At the AFQMC level, BaSrH$_{2}$N$_{2}$ in Amm2, orthorhombic shows a cohesive energy of 3.708 eV/atom.

At the PET-OMat-S (machine-learned potential) level, Y$_{2}$Pt$_{2}$In in Immm, orthorhombic shows a lowest optical phonon at the zone centre (negative if imaginary) of 43.78 cm⁻¹.

At the DFT-r2SCAN level, LaY2Cd in Pmm2 shows a bulk modulus of 40 GPa.

At the DFT-r2SCAN level, ZrNbV2Ge2 in P4mm shows a volume of 16.0 Å³/atom.

At the DFT-r2SCAN level, PbGe3Si in Imm2 (on the lattice of SnGe3Si) shows a lowest optical phonon at the zone centre (negative if imaginary) of 31.25 cm⁻¹.

According to DFT-PBEsol, C54 TiSi$_{2}$ (+1.2% [001] uniaxial strain) has an electron-phonon coupling constant λ of 0.271 and an electrons' mean free path at 300 K of 11.96 nm.

According to DFT-HSE06, RuCoNiAl3 in P4mm (+2% biaxial strain in the (110) plane, other dimensions held) (remark: without LO-TO splitting) has a highest zone-center phonon frequency of 387 cm-1.

According to DFT-r2SCAN, KNbS$_{3}$ in Amm2, orthorhombic (remark: doubtful: it relaxed to a cell whose proportions differ from the given one's by over 8%; without LO-TO splitting) has a highest zone-center phonon frequency of 458 cm-1.

According to DFT (LDA), GaAlS$_{2}$Se in Cm, monoclinic has a hole mass (harmonic mean over directions) of 0.921 m_e, a shear modulus (Hill average) of 24.68 GPa, a Young's modulus (Hill average) of 61.22 GPa, a Poisson's ratio (Hill average) of 0.240 and a longitudinal speed of sound in a polycrystal of 4.426 km/s.

According to DFT-r2SCAN, Co3CdN in Pm-3m (remark: without LO-TO splitting) has a highest zone-center phonon frequency of 557 cm-1.

At the DFT-HSE06 level, WPtCd in P4/nmm, tetragonal (biaxially strained by +1.5% in the (001) plane) (remark: without LO-TO splitting) shows a highest zone-center phonon frequency of 218 cm-1.

According to SCAN+rVV10, W$_{2}$Mo$_{2}$S$_{7}$Se in P3m1, trigonal (biaxially strained by -1.5% in the (0001) plane) has a volume of 17.9 Å³/atom.

When SnO (P4/nmm) is measured, the band gap is 0.7 eV (indirect, optical absorption). According to DD-RSH-CAM, SnO in Pmn2$_{1}$, orthorhombic has a calculated band gap of 2.38 eV.

At the DFT-r2SCAN level, BaAuZnGe$_{2}$ in I4mm, tetragonal shows a resistivity times mean free path, ρλ (along c) of 20.28 10⁻¹⁶ Ω m².

At the rMS-RPBEl level, Cu5S2SeTe2 in R3m (remark: doubtful: it includes the strain energy of another functional's geometry) shows a formation energy of 0.00 eV/atom.

According to DFT-PBEsol, CdZn$_{4}$Se$_{4}$Te in R3m, rhombohedral (pressure: 0.5 GPa) has a lowest optical phonon at the zone centre (negative if imaginary) of 23.96 cm⁻¹.

In experiments on ZrO2 (phase not stated), the transverse speed of sound is 3660 m/s (ceramic, sample density 5.70 g/cm3). According to DFT-PBEsol, fluorite ZrO$_{2}$ has a transverse speed of sound in a polycrystal of 4.186 km/s and an elastic Debye temperature of 629.9 K.

According to r2SCAN+SOC, AuPd2Zn in P4/mmm has a formation energy of -0.36 eV/atom.

According to DFT-PBEsol, Hf$_{2}$TiSiC$_{4}$ in P3m1, trigonal has a bulk modulus of 166 GPa.

According to DFT-r2SCAN, Ag3CuAl2 in P3m1 has a volume of 15.9 Å³/atom.

At the PET-OMAD-S+D3(BJ) (machine-learned potential) level, MgCd4Se3S2 in C2 shows a volume of 25.4 Å³/atom.

At the DFT-PBEsol level, Na$_{2}$AuCuSe$_{2}$ in C2/m, monoclinic shows a formation energy of -0.51 eV/atom.

At the vdW-DF-cx level, MgHg$_{2}$Zn$_{2}$Se$_{5}$ in I$\bar{4}$m2, tetragonal shows a volume of 26.0 Å³/atom.

At the RS-DDH+SOC level, Ba$_{3}$Ti$_{2}$O$_{7}$ in Fmm2, orthorhombic ([010] axis strained by -2.25%, remaining dimensions unchanged) shows a calculated smallest direct gap of 4.333 eV.